## bare Cu(111) as against amorphous InGaZnO4 with 6.9 × 10¹⁴ OH/cm², initial uptake of tetrakis(ethylmethylamido)hafnium with no inhibitor, gas-phase precursor at a pressure of 10 Pa
transition-state theory on r2SCAN+rVV10 (no better than guessing on published processes) results
remark: this method missed its lab check on sticking probabilities; first steps on ideal surfaces, not a film's selectivity; one patch of a glass that a learned potential made; the slab has a lower form; this approach missed its lab check on selectivity; uptake on Cu(111) may be too high; uptake on InGaZnO4 may be too high
decadic logarithm of the uptake rate ratio r(Cu(111))/r(InGaZnO4) at 150 °C: 0.0
decadic logarithm of the uptake rate ratio r(Cu(111))/r(InGaZnO4) at 250 °C: 0.0
decadic logarithm of the uptake rate ratio r(Cu(111))/r(InGaZnO4) at 350 °C: 0.0